[HSEsol] BaLa2Co in R3m, no. 160: density of states within about 0.2 eV of the Fermi level = 0.803 states/eV per atom, mean Fermi velocity = 3.695 10⁵ m/s
[HSE06] GdCoSi3 in I4mm, no. 107, (100) surface, d_slab = 4.0 Å: magnetic moment = 1.70 μB/atom